GGA-PBEsol run on IrCo3Ru2 (P-3m1) finished: heat of formation = 0.14 eV atom⁻¹
PET-OMat-S (machine-learned potential) run on Nb₅CN₄ (I4/m) finished: heat of formation = -0.88 eV atom⁻¹
PET-OMat-S (machine-learned potential) run on Mo₃TeSe₅, 2D sheet finished: heat of formation = -0.61 eV atom⁻¹
GGA-PBEsol run on InGaAlP3 (Cm) finished: heat of formation = -0.39 eV atom⁻¹
GGA-PBE run on Na₂TaNbO₆ (R3) finished: heat of formation = -2.60 eV atom⁻¹
SevenNet-0 (machine-learned potential) run on NaLaZr₂O₆ (Imm2) finished: heat of formation = -3.16 eV atom⁻¹
SevenNet-0 (machine-learned potential) run on Pb₃BaHF₇ (Amm2) finished: heat of formation = -2.35 eV atom⁻¹
DFT-LDA run on Bi₂As₂Se₃Te₃ (Pm) (remark: doubtful: it includes the strain energy of another functional's geometry) finished: heat of formation = -0.13 eV atom⁻¹
rVV10 run on Bi₂Sb₂STe₂Se₃ (Cm) (remark: doubtful: it includes the strain energy of another functional's geometry) finished: heat of formation = -0.27 eV atom⁻¹
GGA-PBE run on HfZrN₂ (P6̄m2) (remark: doubtful: it includes the strain energy of another functional's geometry) finished: heat of formation = -1.83 eV atom⁻¹
SevenNet-l3i5 (machine-learned potential) run on SnSiGe₂S₄Se₄ (Pm) (remark: doubtful: it includes the strain energy of another functional's geometry) finished: heat of formation = -0.22 eV atom⁻¹
MACE-MPA-0 (machine-learned potential) run on Sc3BiO6 (R3) finished: heat of formation = -3.06 eV atom⁻¹
rev-vdW-DF2 run on IrPtSi₂ (Pmc2₁) (remark: doubtful: it includes the strain energy of another functional's geometry) finished: heat of formation = -0.70 eV atom⁻¹
DFT-LDA run on CdFeO₂ (I4₁22) (remark: doubtful: it includes the strain energy of another functional's geometry) finished: heat of formation = -1.05 eV atom⁻¹
GGA-PBEsol run on MgYAg (P-62m) finished: heat of formation = -0.30 eV atom⁻¹
r²SCAN run on Ta2O5 (Cm) finished: heat of formation = -3.06 eV atom⁻¹; vs measured: Ta2O5 (phase not stated): formation enthalpy -2031.8 kJ/mol, or -3.0083 eV/atom
PET-OMat-S (machine-learned potential) run on Sc₂V (P6̄m2) finished: heat of formation = 0.26 eV atom⁻¹
DFT-LDA run on Sr₂Br₃I (P6̄m2) finished: heat of formation = -2.09 eV atom⁻¹
vdW-DF-cx run on In2Ga2P3As (Cm) (remark: doubtful: it includes the strain energy of another functional's geometry) finished: heat of formation = -0.25 eV atom⁻¹
GGA-PBE run on In₃PbAl₈ (P3̄m1) finished: heat of formation = 0.19 eV atom⁻¹
GGA-PBEsol run on ilmenite cadmium metastannate finished: heat of formation = -1.50 eV atom⁻¹
r²SCAN run on Sb2Se3 (Pnma) (remark: doubtful: it includes the strain energy of another functional's geometry) finished: heat of formation = -0.27 eV atom⁻¹; vs measured: formation enthalpy -128.7 kJ/mol (298.15 K, weighted average of two determinations, calorimetry)
GGA-PBE run on PdPtSn₈ (C222) (remark: doubtful: it includes the strain energy of another functional's geometry) finished: heat of formation = -0.25 eV atom⁻¹
PBE+D3(BJ) run on TeCrO₆ (Pm), 2D sheet, 1-layer slab finished: heat of formation = -1.01 eV atom⁻¹